DFT results

compound	case	method	remark	result
6-layer stack of BN in Ab Bc Ca Ab Ca Ab stacking	bottom-up stacking notation, uppercase anions	optB86b-vdW	not checked against measurements	mean electrostatic potential at layer 2's atoms minus layer 1's (from the bottom) 163.2 mV; mean electrostatic potential at layer 3's atoms minus layer 2's (from the bottom) 147.3 mV; mean electrostatic potential at layer 4's atoms minus layer 3's (from the bottom) 140.1 mV; mean electrostatic potential at layer 5's atoms minus layer 4's (from the bottom) -135.6 mV; mean electrostatic potential at layer 6's atoms minus layer 5's (from the bottom) 112.4 mV
a 4-layer stack of GaS in AbbA BccB CbbC BaaB stacking	sites lettered from the bottom, anions in capitals	optB86b-vdW	not checked against measurements	mean electrostatic potential at layer 2's atoms minus layer 1's (from the bottom) -7.5 mV; mean electrostatic potential at layer 3's atoms minus layer 2's (from the bottom) 0.0 mV; mean electrostatic potential at layer 4's atoms minus layer 3's (from the bottom) -22.7 mV
6-layer WSe2 with AbA BcB CaC AbA CaC AbA stacking	bottom-up stacking notation, uppercase anions	HSE06 on r2SCAN+rVV10 geometries	not checked against measurements	mean electrostatic potential at layer 2's atoms minus layer 1's (from the bottom) -37.1 mV; mean electrostatic potential at layer 3's atoms minus layer 2's (from the bottom) -45.9 mV; mean electrostatic potential at layer 4's atoms minus layer 3's (from the bottom) -45.0 mV; mean electrostatic potential at layer 5's atoms minus layer 4's (from the bottom) 43.9 mV; mean electrostatic potential at layer 6's atoms minus layer 5's (from the bottom) -51.5 mV